Q: What does PET-OMat-S (machine-learned potential) give for Zn5SnS5Se [Pm] (remark: without LO-TO splitting)?
A: The highest zone-center phonon frequency is 325 cm⁻¹.

Task: estimate the PET-OMAD-S (machine-learned potential) result for Zr4Cu [C2/m, no. 12] (remark: without LO-TO splitting).
Answer: highest zone-center phonon frequency 186 cm⁻¹

Task: estimate the HSE result for Cr4Al [I4/m, no. 87] (remark: without LO-TO splitting).
Answer: highest zone-center phonon frequency 413 cm⁻¹

Task: estimate the PET-OMAD-S (machine-learned potential) result for Sc5Al3C [P63/mcm] (remark: without LO-TO splitting).
Answer: highest zone-center phonon frequency 615 cm⁻¹

Task: estimate the PET-MAD-S 1.6 (machine-learned potential) result for KAg2BiCl6 [R-3, no. 148] (remark: without LO-TO splitting).
Answer: highest zone-center phonon frequency 247 cm⁻¹

Task: estimate the SevenNet-0 (machine-learned potential) result for SrZrN2 [R-3m, no. 166] (remark: without LO-TO splitting).
Answer: highest zone-center phonon frequency 572 cm⁻¹

Q: What does rVV10 give for C6H4Br2O2Te [Pc, no. 7] (remark: without LO-TO splitting)?
A: The highest zone-center phonon frequency is 3047 cm⁻¹.

Task: estimate the HSE result for LaOs2Cd2C [P4/mmm, no. 123] (remark: without LO-TO splitting).
Answer: highest zone-center phonon frequency 405 cm⁻¹

Q: What does GGA-PBEsol give for PtCoGa [C2/m, no. 12] (remark: without LO-TO splitting)?
A: The highest zone-center phonon frequency is 237 cm⁻¹.

Q: What does PET-OMAD-S (machine-learned potential) give for LaOs2Hg2C [P4/mmm, no. 123] (remark: without LO-TO splitting)?
A: The highest zone-center phonon frequency is 501 cm⁻¹.

Q: What does HSE06+D3(BJ) give for IAtCl2 [P-1, no. 2] (remark: without LO-TO splitting)?
A: The highest zone-center phonon frequency is 291 cm⁻¹.

Q: What does Stillinger-Weber (force field) give for Cd3Hg3SSe5 [P3m1, no. 156] (remark: without LO-TO splitting)?
A: The highest zone-center phonon frequency is 339 cm⁻¹.